DFT results

We ran r²SCAN on PtSSb [Pca2₁] and found that its average partial charge on platinum by Bader partitioning is -0.34 e, its average partial charge on antimony by Bader partitioning is 0.92 e and its average partial charge on sulfur by Bader partitioning is -0.58 e.
When intermetallic MgPd₃Pt₆ [P2₁/m] is calculated with r²SCAN, the average partial charge on magnesium by Bader partitioning is 1.64 e, the average partial charge on palladium by Bader partitioning is 0.12 e and the average partial charge on platinum by Bader partitioning is -0.34 e.
When K₂Sc₂HfSe₆ (potassium scandium hafnium selenide) [C2/m] is calculated with r2SCAN+rVV10, the average partial charge on potassium by Bader partitioning is 0.81 e, the average partial charge on scandium by Bader partitioning is 1.81 e, the average partial charge on hafnium by Bader partitioning is 2.14 e and the average partial charge on selenium by Bader partitioning is -1.23 e.
We ran r2SCAN+rVV10 on ordered Sn₀.₂₅Ge₀.₇₅I₂ [R-3m] and found that its average partial charge on tin by Bader partitioning is 0.95 e, its average partial charge on germanium by Bader partitioning is 0.75 e and its average partial charge on iodine by Bader partitioning is -0.40 e.
We ran r²SCAN on intermetallic La₈Ag₂Sn [C2/m] and found that its average partial charge on lanthanum by Bader partitioning is 0.65 e, its average partial charge on silver by Bader partitioning is -1.70 e and its average partial charge on tin by Bader partitioning is -1.84 e.
We ran r2SCAN+rVV10 on Ba2Ag3SnSb4 [P-4m2] and found that its average partial charge on barium by Bader partitioning is 1.34 e, its average partial charge on silver by Bader partitioning is -0.23 e, its average partial charge on tin by Bader partitioning is 0.07 e and its average partial charge on antimony by Bader partitioning is -0.51 e.
We ran r²SCAN on intermetallic Ca₅Ga₂Al [I4/mcm] and found that its average partial charge on calcium by Bader partitioning is 1.29 e, its average partial charge on gallium by Bader partitioning is -1.80 e and its average partial charge on aluminum by Bader partitioning is -2.83 e.
We ran r²SCAN on Ti₆NiS₂ (titanium nickel sulfide) [P-62m] and found that its average partial charge on titanium by Bader partitioning is 0.97 e, its average partial charge on nickel by Bader partitioning is -2.21 e and its average partial charge on sulfur by Bader partitioning is -1.80 e.
When SrCu₂S₂ (strontium copper sulfide) [Pnma] is calculated with r²SCAN, the average partial charge on strontium by Bader partitioning is 1.50 e, the average partial charge on copper by Bader partitioning is 0.40 e and the average partial charge on sulfur by Bader partitioning is -1.15 e.
We ran r²SCAN on LaIrPtP2 [P4/nmm] and found that its average partial charge on lanthanum by Bader partitioning is 1.64 e, its average partial charge on iridium by Bader partitioning is -0.62 e, its average partial charge on platinum by Bader partitioning is -0.52 e and its average partial charge on phosphorus by Bader partitioning is -0.25 e.
We ran r2SCAN+rVV10 on CsPa2S5 [Immm] and found that its average partial charge on cesium by Bader partitioning is 0.80 e, its average partial charge on protactinium by Bader partitioning is 2.30 e and its average partial charge on sulfur by Bader partitioning is -1.08 e.
When C₁₈H₂₀N₆O₆ [P-1] is calculated with r2SCAN+rVV10, the average partial charge on carbon by Bader partitioning is 0.20 e, the average partial charge on hydrogen by Bader partitioning is 0.18 e, the average partial charge on oxygen by Bader partitioning is -0.59 e and the average partial charge on nitrogen by Bader partitioning is -0.60 e.
When Mn₂O₄SeSr₂ [Pnma] is calculated with r²SCAN, the average partial charge on strontium by Bader partitioning is 1.60 e, the average partial charge on manganese by Bader partitioning is 1.63 e, the average partial charge on oxygen by Bader partitioning is -1.28 e and the average partial charge on selenium by Bader partitioning is -1.34 e.
We ran r²SCAN on Gd2Co2Br [P-6m2] and found that its average partial charge on gadolinium by Bader partitioning is 1.43 e, its average partial charge on cobalt by Bader partitioning is -0.99 e and its average partial charge on bromine by Bader partitioning is -0.87 e.
When LaBi₃Cr₄O₁₂ (lanthanum bismuth chromium oxide) [Pm] is calculated with r2SCAN+U, the average partial charge on lanthanum by Bader partitioning is 2.15 e, the average partial charge on bismuth by Bader partitioning is 1.97 e, the average partial charge on chromium by Bader partitioning is 1.86 e and the average partial charge on oxygen by Bader partitioning is -1.29 e.
When intermetallic Sc₂Zn₂In [P4/mbm] is calculated with r²SCAN, the average partial charge on scandium by Bader partitioning is 1.47 e, the average partial charge on zinc by Bader partitioning is -1.13 e and the average partial charge on indium by Bader partitioning is -0.69 e.